Compound	Symmetry	System	Theory	Remark	Result
V3MnRe2Co3Pt3	#2	-	PBEsol	doubtful: it relaxed to a cell whose proportions differ from the given one's by over 8%	calculated bandgap energy 0.00 eV
Mg3La2Co2(1 0 0) slab	#12	thickness t = 5.0 Å	BEEF-vdW	-	magnetic moment 0.00 μB/atom
antiperovskite Sr3SnO	Pm-3m	-	MS-B86bl	-	volume 28.2 Å3/atom
Na2TiGeO5	P4/nmm	neutral Ge vacancy, 36-atom cell, from the pure elements	LDA	doubtful: it includes the strain energy of another functional's geometry	formation energy E_f 12.01 eV
Sc4Te4Se(1 1 0) slab	#12	thickness t = 3.8 Å	PBEsol	-	valence band maximum below the vacuum level 4.11 eV
Pd3Se(1 0 0) slab	#63	thickness t = 11.5 Å	r2SCAN+SOC	-	E_vac − EF 4.20 eV
Sc4SnGeN	#63	-	HSE03	-	electronic DOS in a window of about ±0.4 eV centered on the Fermi energy 0.604 states/eV per atom
CoAl3	#2	neutral antisite Co on the Al sublattice (site 1 of 7), 32-site supercell, μ_Co at the Co-rich limit	BLYP	doubtful: it includes the strain energy of another functional's geometry	formation energy E_f 0.28 eV
Hf2GaC(11-20) slab	#166	thickness t = 9.8 Å	HSE06	doubtful: it includes the strain energy of another functional's geometry	surface energy per unit area 2.57 J/m^2
CuBC4N4	#215	In dopant on a Cu site, 1 in every 4 substituted	TASK	doubtful: the result may have an error that comes from the set-up or the analysis	largest single-site spin moment (m_max) 0.147 Bohr magnetons
Ti4C3Ge MAX phase	-	-	r2SCAN+SOC	-	formation energy -1.01 eV/atom
La4SbSeS2	#47	-	vdW-DF2	doubtful: it includes the strain energy of another functional's geometry	ΔH_mix relative to La4SbSe3 (Pmmm) and La4SbS3 (Pmmm) 18.91 meV atom⁻¹
Sc4Ru2ZnGa(11-20) slab	#166	thickness t = 4.6 Å	PBEsol	-	E_vac − EF 3.28 eV
YPS	#62	-	r2SCAN	-	calculated widest band gap in the vicinity of the Fermi level 0.512 eV; calculated occupied-unoccupied gap 0.512 eV
TiNbW4N6	Pmm2	S substituting for N (site 1 of 4), 1 in 12	PET-OMAD-S (machine-learned potential)	-	energy of substitution 2.21 eV
ordered CaZnSi0.5Ge0.5(11-20) slab	#187	thickness t = 4.2 Å	HSEsol	-	calculated bandgap energy 0.40 eV